Task: estimate the DFT-r2SCAN result for Ag2Cu3Al2 intermetallic in C2/m, #12.
Answer: Ag–neighbour distance averaged over the 13 closest atoms 2.846 Å